Calculated properties

Calculations on Mg2SSe (Ima2) with PET-OMAD-S+D3(BJ) (machine-learned potential) yield an energy relative to the P-4m2 order of 1.015 meV/atom.
Calculations on Ga2PAs (Ima2) with PBEsol yield an energy relative to the P-4m2 order of 0.826 meV/atom.
With SevenNet-0 (machine-learned potential), we obtain for rhombohedral Al₂AsSb (R3m, No. 160) an energy relative to the P-4m2 order of 7.846 meV/atom.